HSE06 hybrid DFT run on C on Si's site near the interface of SiO2 on Si0.75Ge0.25(001) strained to Si, distance to interface 1 = 1.1 Å, in a-SiO2, O coordination number 4 (remark: one site in one model; shallow levels aren't counted) finished: stable charge across the gap of Si0.75Ge0.25 = 0.00 e